r2SCAN+rVV10 predicts that a C atom (in C16H41N4Ta; bonded to N and 3 C) of reacted Ta(NtBu)(NEt2)3 (turned into C16H41N4Ta (with H2 from the slab, on O)) on amorphous Al2O3 surface at a coverage of 7.2 OH per nm² (coverage 0.45 × 10¹⁴ cm⁻²) (remark: one small patch, and a learned potential made the glass; the surface is metastable, as it has a lower form; other products may be lower) has a bond distance R(C–N) of 1.44 Å, a shortest C–C bond length of 1.53 Å, a maximum bond distance r_max(C–C) of 1.54 Å and a z − z(top heavy atom of the adsorbate-free surface) of 4.2 Å. r²SCAN gives beryllium substituting for boron paired with carbon substituting for boron in hexagonal boron nitride (at the experimental lattice constant, q = 0, point group Cs) a shortest C–N bond length at the defect of 1.325 Å and a total spin magnetic moment of 0 μ_B.